First-principles data

Task: estimate the HSE06 ΔSCF on r²SCAN geometries result for the germanium-silicon pair (Ge(Y)–Si(Y)) in bixbyite Y2O3 (charge +2, on the Y site with 6 O at 2.25 to 2.33 Å, atom: Ge with 4 O at 1.78 to 1.82 Å, part of the defect) (remark: such values missed their lab check).
Answer: Ge 2p XPS chemical shift vs. Ge on the Y site (q = +1) 0.06 eV

Q: What does HSE06 ΔSCF give for a Ge atom (bonded to 4 Si at 2.40 to 2.60 Å; 2.2 Å from the defect's centre; 0.9 Å into the Si0.5Ge0.5 from the interface) at a Si vacancy (charge -2; 2.1 Å into the Si0.5Ge0.5 from the interface) in a stack of coherent Si0.5Ge0.5/Si(001) heterostructure with Si0.5Ge0.5 strained to the substrate (remark: atoms' shifts narrowly missed their lab check; one small model of the interface)?
A: The Ge 2p core-level shift relative to the same atom in the defect-free structure is -0.85 eV.